{"compound": "indium gallium oxide (amorphous, 1 In per 1 Ga)", "system": "Ga atom (bonded to 4 O; 3.56 Å from the defect) at interstitial H (charge -1; as a hydroxyl; nearest metals In at 2.7 Å, In at 2.7 Å, Ga at 2.9 Å, In at 3.0 Å and In at 3.0 Å)", "method": "HSE06 on r2SCAN geometries", "remark": "such values missed their lab check; a learned potential made the glass; metals trap two of the electrons, and in HSE06 such forms are almost never as stable as charge +1", "⁷¹Ga quadrupolar coupling constant C_Q [MHz]": -16.0}
{"compound": "B2 HfRh", "system": "r2SCAN-relaxed structure", "method": "r2SCAN", "remark": "the lattice has imaginary phonons at 295 K in one or more functionals", "average Fermi velocity [×10⁵ m/s]": 6.39}
{"compound": "bare amorphous InGaZnO4", "system": "surface Zn atom (bonded to 3 O, and to F of the adsorbate; 1.8 Å below the adsorbate-free surface's top heavy atom) beside intact adsorbed ClF3, coverage 0.86 per nm²", "method": "r2SCAN ΔSCF on r2SCAN+rVV10 geometries", "remark": "its lab check passed, but had no case like this; one small patch, and a learned potential made the glass; partly dissociated, with a bond stretched by over 18%; its calibration, in a metal, may not carry over; at best metastable, as a reacted form is lower", "EB(Zn 2p3/2) (adsorbate-free surface E_vac = 0, calibrated to one experimental line) [eV]": 1027.67}
{"compound": "third transition state in the aqueous cleavage of the Si-F bond of Si(OH)3-F by water (helped by NH4⁺)", "system": "3 further explicit waters, etchant at 1 mol/L, associative path; at this point: Si-F breaks and 2 H transfers", "method": "B3LYP-D4/C-PCM", "length of the Si–F bond to the leaving group [Å]": 2.154, "magnitude of the imaginary vibrational frequency [cm^-1]": 177}
{"compound": "polar orthorhombic Hf0.5Zr0.5O2 (space group Pca2_1) with 6.25% of the cations replaced by Lu and 6.25% by Ta", "system": "zero external stress, random alloy modelled by one Hf14Zr14Lu2Ta2O64 SQS", "method": "r2SCAN+rVV10", "remark": "not checked against measurements", "B_VRH [GPa]": 217, "shear modulus (Voigt–Reuss–Hill average) [GPa]": 113}
{"compound": "gas-phase reaction Al(CH3)2Cp → Al(CH3) + cyclo[CH(CH3)CHCHCHCH]", "method": "ωB97M(2)//PBE0-D3(BJ)", "remark": "the same calculation in ωB97M-V missed its lab check on main-group barriers", "enthalpy of activation at 298 K for a single step [kJ/mol]": 314.4}
{"compound": "Ru on the Ni site at the Σ3 (112)[1-10] symmetric tilt grain boundary of CsCl-type NiAl", "system": "4.98 solute atoms/nm²", "method": "r2SCAN + Landauer transport", "remark": "this method missed its lab check on pure metals' clean boundaries; may not be converged", "segregation-induced change in GB specific resistance [fΩ m²]": 0.376, "RA product [fΩ m²]": 0.666, "average probability of electron reflection [%]": 41.1, "area-normalised Landauer conductance, G/A [×10¹⁵ S/m²]": 0.6166}
{"compound": "In2O3 in the amorphous phase", "system": "O atom (bonded to 4 In at 2.10 to 2.32 Å) (the lower in coupling of 2 such), defect-free, melt-quenched sample 3", "method": "HSE06 on r2SCAN geometries", "remark": "such values missed their lab check; a learned potential made the glass", "C_Q(¹⁷O) [MHz]": -2.62}
{"compound": "reaction Ru(tmm)(CO)3* → Ru(CH2C(CH)CH2)(CO)3* + H* on Ru(0001) precovered with 3.1 tmm per nm²", "system": "1.59 nm² cell, tmm: trimethylenemethane", "method": "r2SCAN+rVV10//rev-vdW-DF2", "remark": "the same calculation in rev-vdW-DF2 missed its lab check on clean surfaces' barriers", "ETS − EIS, with the adsorbed reactant as initial state [eV]": 0.75, "ETS relative to the gas-phase reactant [eV]": 0.18}
{"compound": "pair of neutral Na and Zr atoms in vacuum", "system": "most stable electronic state found within the spin-unrestricted approach", "method": "scalar-relativistic r2SCAN", "difference between the numbers of majority- and minority-spin electrons at 1.8 Å": 3, "difference between the numbers of majority- and minority-spin electrons at 2 Å": 3, "difference between the numbers of majority- and minority-spin electrons at 2.2 Å": 3, "difference between the numbers of majority- and minority-spin electrons at 2.4 Å": 3}
{"compound": "gas-phase reaction GaBr3(NMe3) → GaBr3 + NMe3", "method": "a collision-limit estimate on CCSD(T)//PBE0-D3(BJ)", "remark": "not checked against measurements", "log10 k∞ (s⁻¹), upper bound, 200 °C": 1.2, "log10 k∞ (s⁻¹), upper bound, 300 °C": 4.3, "log10 k∞ (s⁻¹), upper bound, 400 °C": 6.4}
{"compound": "wurtzite Al0.75Sc0.25N with Ga on 16.7% of the cation sites", "system": "stress-free, one quasi-random Al28Sc12Ga8N48 cell, uniform polarization reversal through the layered hexagonal structure", "method": "PBEsol", "ferroelectric polarization Ps along c, half of the total reversal 2P_s [μC cm⁻²]": 118.4}